Simulation summary

Formula	Case	Theory	Remark	Smallest bonded Cu–Cu distance [angstrom]	Maximum bond distance r_max(Cu–Cu) [angstrom]	Substrate–adsorbate bond distance d(Cu–I) [angstrom]
pristine copper (111) substrate	surface Cu atom (bonded to 9 Cu, and to I of the adsorbate; level with the adsorbate-free surface's top heavy atom; one of 6 alike) beside reacted BI3 (split into BI (on Cu) and 2 × I (on Cu)), 1.14 nm⁻² coverage	r2SCAN+rVV10	other products may be lower	2.48	2.59	2.65